According to r2SCAN+rVV10//rev-vdW-DF2, the reaction Ru(acac)3* + O* → Ru(acac)2* + CH3C(O)2CHC(CH3)O* on Ru(0001) (acac: acetylacetonate) (remark: this method puts whole depositions too far uphill; an adsorbed state has a lower form, perhaps behind a barrier) has a ΔE<sub>rxn</sub> (species adsorbed separately) of -0.82 eV.